Computed values

We ran CCSD(T)//PBE0-D3(BJ) on the gas-phase reaction Ta(O)Et3 → Ta(O)HEt2 + C2H4 (remark: not checked against measurements) and found that its reaction enthalpy at 298 K is 121.5 kJ/mol.